crystal	system	functional	remark	result
interfacial Ta in the Ir(111)/SiO2(0001) coincidence interface (crystalline SiO2, α-quartz structure, O-terminated)	solute at an Ir site, 0.2 Å from the interface plane, 0.83 nm² of interface per solute atom, matching 13:4 surface unit cells, rotated 13.9°, SiO2 at -0.4% and -0.4% strain	r2SCAN	not checked against measurements; an idealized interface, with no sites tried inside the SiO2; the partner has distorted; may depend strongly on the coverage	energy of the segregated solute minus that of the solute on a substitutional site in bulk Ir -1.37 eV
Mg at the coincidence interface of Ir(111) with Ti-terminated TiN(111)	one solute atom per 1.02 nm², matched at 16:13 surface cells, rotated by 13.9°, TiN strained by 0.8% and 0.8%	r2SCAN	not checked against measurements; an idealized interface, with no sites tried inside the TiN	lowest segregation energy, referenced to a substitutional site in bulk Ir (negative values favour segregation) -0.14 eV